ordered Cd₀.₂Zn₀.₈S₀.₈Te₀.₂ (R3m); DFT (LDA) (remark: doubtful: it includes the strain energy of another functional's geometry); ΔE_f: -0.7 eV atom⁻¹